Computed values

[DFT-r2SCAN] TiAl5(11-2) surface (P2/m): surface formation energy = 1.12 J m⁻²